Simulation summary

We ran r2SCAN+rVV10 on a polar o-phase (Pca21) HfO₂ (111) film with 8 layers of metal ions and vacuum on both sides (polar c axis, 4 O replaced with F (2 F per O) on each face of a 45 Å² surface cell) (remark: not checked against measurements) and found that its average bond length of 3-fold coordinated O at the positive polar surface is 2.05 Å, its mean net Bader charge of O coordinated to 3 metal atoms at the positive polar face is -1.25 e, its average bond length of 4-fold coordinated O at the positive polar surface is 2.19 Å and its mean net Bader charge of O coordinated to 4 metal atoms at the positive polar face is -1.33 e.

We ran r2SCAN+rVV10 on a free-standing (111) film of 8 cation layers cut from polar orthorhombic (Pca21) Hf0.5Zr0.5O2 (polar axis c, Hf and Zr in alternate planes, with 4 H2O taken up on each face and 1 × (H⁺ taken off on the positive face and H⁺ added on the negative face) per 45 Å² cell) (remark: not checked against measurements) and found that its mean bond distance from O to its 3 nearest-neighbor cations at the surface the polarization points away from is 2.12 Å, its mean Bader charge q_B of oxygen with 3 cation neighbours at the negatively polarised face is -1.32 e, its mean bond distance from O to its 4 nearest-neighbor cations at the surface the polarization points away from is 2.17 Å, its mean Bader charge q_B of oxygen with 4 cation neighbours at the negatively polarised face is -1.34 e, its average length of the bond from OH to its 1 coordinating metal ion at the negative polar termination is 2.19 Å and its mean Bader charge of OH ligands bound to 1 cation on the face at the negative end of the polarization is -0.69 e.